First-principles data

Q: What does r²SCAN+rVV10 give for TaVO4 (space group P-421m)?
A: The bulk modulus is 238 GPa.

Q: What does r²SCAN give for a (01-12)-oriented LuScO2 surface (space group R-3m)?
A: The E_surf is 1.0 J m-2.

Q: What does MS2 give for Ca7Nb2O12 (space group R32)?
A: The ΔHf is -3.0 eV per atom.

Q: What does r²SCAN, from the Fermi surface give for Ru5ZnAl7 (space group P-1)?
A: The mean plasma energy ħω_p is 3.05 eV.

Task: estimate the r²SCAN+rVV10 result for NaGeP (space group P63mc).
Answer: density ρ 3.29 g/cm^3, ΔE vs. competing phases -13 meV/atom and atomisation energy per atom 3.27 eV per atom

Task: estimate the r²SCAN+rVV10 result for the neutral Cd vacancy in RbCdAs (space group P63/mmc) (in the cadmium-rich limit).
Answer: energy of formation 2.0 eV

Q: What does r²SCAN give for Ca2Au2O7 (space group Fd-3m)?
A: The magnetization M is 0.0 μB per atom.

Q: What does HSE give for ZrSnO4 (space group Cmmm)?
A: The theoretical E_gap is 3.9 eV.

Task: estimate the r²SCAN+rVV10 result for ordered BeSe0.25S0.75 (space group P-43m).
Answer: magnetization M 0.0 μB per atom

Q: What does HSEsol give for TlAu8In7Se16 (space group P-4)?
A: The ΔHf is -0.4 eV per atom.

Task: estimate the r²SCAN result for AgPt5F28 (space group P-1).
Answer: bulk modulus 10 GPa

Q: What does r²SCAN+rVV10 give for Sc5BiSb4 (space group P63/mmc)?
A: The ΔHf is -1.1 eV per atom.

Task: estimate the r²SCAN result for a (100)-oriented SrLaHfTaO7 surface (space group Imma).
Answer: E_surf 1.3 J m-2

Task: estimate the r²SCAN, with faces that a learned potential relaxed and DFT didn't result for ZrTi3Ru4 (space group Im-3m).
Answer: E_form of a 5 nm particle from MLFF-relaxed slabs not re-relaxed in DFT -0.408 eV per atom

Q: What does r²SCAN+rVV10 give for a (01-12)-oriented AuCrS2 surface (space group R-3m)?
A: The E_vac − E_VBM is 5.7 eV.

Task: estimate the r²SCAN+rVV10 result for Nb2Bi2O (space group I4/mmm).
Answer: ΔHf -0.7 eV per atom